{"formula": "clean TiN(100)", "case": "reaction Ru(EtCp)(NC4H4) → C11H12NRu* + H* (by C-H scission, with the H going to the surface's N; Ru(EtCp)(NC4H4) = (ethylcyclopentadienyl)(pyrrolyl)ruthenium), 1.16 nm² surface unit cell", "xc": "RPBE//r2SCAN+rVV10", "remark": "r2SCAN+rVV10 missed its lab check on barriers; crowded by its periodic images", "transition-state energy (relative to the separated reactants) [eV]": 1.52}
{"formula": "W(110) (clean surface)", "case": "reaction [C3H5O]* + Hf(NMe2)4 → NMe2* + [C3H5O]Hf(NMe2)3 (Hf(NMe2)4 = tetrakis(dimethylamido)hafnium) at a full inhibitor layer of acetone (bound by acetone → C3H5O* + ½ H2; 4.7 per nm²), 1.48 nm² surface unit cell", "xc": "r2SCAN+rVV10", "remark": "not checked against measurements", "transition-state energy (relative to the separated reactants) [eV]": 1.12, "activation barrier (from the adsorbed state) [eV]": 1.92, "reaction energy (from the separated reactants to the adsorbed products) [eV]": -0.25, "reaction energy (from the separated reactants to the separated products) [eV]": 0.70}
{"formula": "amorphous Al2O3 with 7.2 OH/nm²", "case": "reaction [C8H17O3P]H* + MoO2Cl2 → [C8H17O3P]MoO2Cl* + HCl at a full inhibitor layer of octylphosphonic acid (bound by OctPO3H2 → OctPO3H2*; 4.5 per nm²), 1.11 nm² surface unit cell", "xc": "r2SCAN+rVV10", "remark": "not checked against measurements; from a constrained structure, not a true saddle; one patch of a glass that a learned potential made; the constraint may raise the top; the products lie above the transition state; the reference layer relaxed to a lower form; the slab has a lower form", "transition-state energy (relative to the separated reactants) [eV]": 0.70}
{"formula": "methylated amorphous SiO2 (a model of SiOCH), with 2.8 Si-CH3 and 1.4 OH per nm²", "case": "reaction Co(CO)3(NO) → Co(CO)2(NO)* + CO at a full inhibitor layer of (dimethylamino)trimethylsilane (bound by SiMe3(NMe2) + H* → SiC3H9* + C2H7N; 0.7 per nm²), 1.45 nm² cell", "xc": "HSE06-D3(BJ)//r2SCAN+rVV10", "remark": "not checked against measurements; from a constrained structure, not a true saddle; its electronic state is in doubt; one patch of a glass that a learned potential made; the slab may have a lower form", "transition-state energy (relative to the separated reactants) [eV]": 0.72, "activation barrier (from the adsorbed state) [eV]": 1.30, "shift of the transition-state energy by the inhibitor (inhibited less uninhibited surface, each at its best site) [eV]": -0.14}
{"formula": "Cu(111) (clean surface)", "case": "reaction AlHMe2 → AlHMe* + Me* (AlHMe2 = hydridodimethylaluminium) at a full inhibitor layer of butanethiol (bound by BuSH → C4H9S* + ½ H2; 6.1 per nm²), 1.48 nm² surface unit cell", "xc": "r2SCAN+rVV10", "remark": "not checked against measurements; from a constrained structure, not a true saddle; the inhibitors move aside, over an unknown barrier; the top may be a constrained point on the way into the layer", "transition-state energy (relative to the separated reactants) [eV]": 1.51, "shift of the transition-state energy by the inhibitor (inhibited less uninhibited surface, each at its best site) [eV]": 2.84}
{"formula": "bare Ru(0001)", "case": "reaction Rh(acac)3 → C15H20O6Rh* + H* (by C-H scission; Rh(acac)3 = tris(acetylacetonato)rhodium), 1.57 nm² cell", "xc": "rev-vdW-DF2//r2SCAN+rVV10", "remark": "r2SCAN+rVV10 missed its lab check on barriers", "transition-state energy (relative to the separated reactants) [eV]": -2.64}
{"formula": "amorphous HfO2 slab terminated by 6.7 F per nm²", "case": "reaction MoO2Cl2 → MoO2Cl* + Cl* at a full inhibitor layer of (dimethylamino)trimethylsilane (bound by SiMe3(NMe2) + F* → C2H6N* + SiC3H9F; 2.5 per nm²), 1.19 nm² surface unit cell", "xc": "ωB97M-V//r2SCAN+rVV10", "remark": "not checked against measurements; from a constrained structure, not a true saddle; one patch of a glass that a learned potential made; the slab has a lower form", "transition-state energy (relative to the separated reactants) [eV]": -0.93, "activation barrier (from the adsorbed state) [eV]": 0.35, "shift of the transition-state energy by the inhibitor (inhibited less uninhibited surface, each at its best site) [eV]": 0.02}
{"formula": "OH-terminated a-MoO3 (4.1 OH/nm²) as a model for molybdenum native oxide", "case": "reaction [C5H5N]* + Ru(tmm)(CO)3 → [C5H5N]Ru(tmm)(CO)2* + CO (Ru(tmm)(CO)3 = tricarbonyl(trimethylenemethane)ruthenium) at a full inhibitor layer of pyridine (bound by pyridine → C5H4N* + H*; 2.0 per nm²), 1.46 nm² surface unit cell", "xc": "r2SCAN+rVV10", "remark": "not checked against measurements; a structure isn't fully relaxed; from a constrained structure, not a true saddle; one patch of a glass that a learned potential made", "transition-state energy (relative to the separated reactants) [eV]": 1.51, "activation barrier (from the adsorbed state) [eV]": 2.39}
{"formula": "a-Si3N4 with 4.3 NH2/nm² and 4.3 NH/nm²", "case": "reaction N-H* + MoCp2H2 → N-MoH2(C5H5)* + CpH (MoCp2H2 = bis(cyclopentadienyl)dihydridomolybdenum) at a full inhibitor layer of acetic acid (bound by AcOH + NH2* → C2H3O2* + NH3; 4.3 per nm²), 1.16 nm² surface unit cell", "xc": "HSE06-D3(BJ)//r2SCAN+rVV10", "remark": "not checked against measurements; from a constrained structure, not a true saddle; its edge-sharing tetrahedra may be unusually reactive; one patch of a glass that a learned potential made; the slab has a lower form", "transition-state energy (relative to the separated reactants) [eV]": 2.80, "activation barrier (from the adsorbed state) [eV]": 3.70, "shift of the transition-state energy by the inhibitor (inhibited less uninhibited surface, each at its best site) [eV]": 1.37}
{"formula": "bare TaN(100), cubic phase, distorted", "case": "reaction Hf(NMe2)4 → C8H23HfN4* + H* (by C-H scission, on the surface's metal atoms; Hf(NMe2)4 = tetrakis(dimethylamido)hafnium) at a full inhibitor layer of (dimethylamino)trimethylsilane (bound by SiMe3(NMe2) → SiC5H14N* + ½ H2; 1.9 per nm²), less one molecule per cell,, 1.54 nm² surface unit cell", "xc": "rev-vdW-DF2//r2SCAN+rVV10", "remark": "not checked against measurements; its electronic state is in doubt; the ideal slab's distortion is peculiar to this cell", "transition-state energy (relative to the separated reactants) [eV]": 0.14, "activation barrier (from the adsorbed state) [eV]": 1.21, "shift of the transition-state energy by the inhibitor (inhibited less uninhibited surface, each at its best site) [eV]": 2.98}
{"formula": "(2×1) oxygen-covered Mo(110) surface (½ ML in threefold sites)", "case": "reaction Ru(tmm)(CO)3 → Ru(tmm)(CO)2* + CO* (Ru(tmm)(CO)3 = tricarbonyl(trimethylenemethane)ruthenium) at a full inhibitor layer of (dimethylamino)trimethylsilane (bound by SiMe3(NMe2) → SiC3H9* + C2H6N*; 1.1 per nm²), less one molecule per cell,, 1.82 nm² surface unit cell", "xc": "r2SCAN+rVV10", "remark": "not checked against measurements", "transition-state energy (relative to the separated reactants) [eV]": -0.84, "shift of the transition-state energy by the inhibitor (inhibited less uninhibited surface, each at its best site) [eV]": -0.38, "reaction energy (from the separated reactants to the adsorbed products) [eV]": -1.21}